Simulation summary

1. bare Mo(110), reaction OctPO3H2 → C8H18O3P* + H* (by O-H scission; OctPO3H2 = octylphosphonic acid), 1.54 nm² cell: r²SCAN+rVV10 (remark: crowded by its periodic images) O–H separation at the saddle point for the bond that breaks 1.22 angstrom, TS imaginary frequency (lower bound) 1120 cm^-1, ZPE(TS) − ZPE(separated reactants) -0.25 eV
2. bare Cu(111), reaction BuPO3H2 → O2P(OH)Bu* + H* (by O-H scission; BuPO3H2 = butylphosphonic acid), 1.48 nm² cell: r²SCAN+rVV10 O–H separation at the saddle point for the bond that breaks 1.41 angstrom, TS imaginary frequency (lower bound) 1171 cm^-1, ZPE(TS) − ZPE(separated reactants) -0.22 eV
3. bare (001) surface of monoclinic HfO2, etch step *OH + *OH → *O + H2O(g) (H2O forming from OH and a neighbouring OH; once the site has reacted with 2 HBr), 1.06 nm² supercell: r²SCAN+rVV10 (remark: the surface is metastable, as it has a lower form) interatomic O-H distance in the activated complex (bond made by the reaction) 1.12 angstrom, oxygen-hydrogen distance in the transition-state geometry, for the bond that breaks 1.34 angstrom, r‡(O-Hf), shorter of two cleaved bonds 2.19 angstrom, O-Hf distance at the transition state, a bond that the reaction breaks, longer of two 3.64 angstrom, minimum possible magnitude of the TS imaginary frequency 171 cm^-1
4. bare Pt(111), reaction EtOH → OEt* + H* (by O-H scission; EtOH = ethanol), 1.07 nm² cell: r²SCAN+rVV10 (remark: its electronic state is in doubt) O–H separation at the saddle point for the bond that breaks 1.62 angstrom, TS imaginary frequency (lower bound) 482 cm^-1
5. clean W(110), reaction nPrCOOH → C4H7O* + O* + H* (in which further bonds part too; nPrCOOH = butanoic acid), surface cell area 1.13 nm²: r²SCAN+rVV10 O–H separation at the saddle point for the bond that breaks 1.23 angstrom, TS imaginary frequency (lower bound) 1372 cm^-1, ZPE(TS) − ZPE(separated reactants) -0.22 eV
6. α-cristobalite SiO2(101) with single silanols (one OH per surface Si) at 4.9 per nm², reaction O-SiMe3* + O → O-SiMe2(CH2)* + OH (hydrogen abstraction by a radical; following O-H* + SiMe3(NMe2) → O-SiMe3* + HNMe2; the grafted Si is bonded to one O of the surface), 1.63 nm² supercell: r²SCAN+rVV10 R(O-H) in the transition-state geometry, new bond 1.36 angstrom, transition-state interatomic distance of the C–H bond broken in the reaction 1.20 angstrom, lower bound on ν_imag at the transition state 280 cm^-1